DFT results

Mg₂NaRbSb₂ (P4mm) by SG4 (remark: doubtful) => directionally averaged hole effective mass (harmonic mean) 0.477 m₀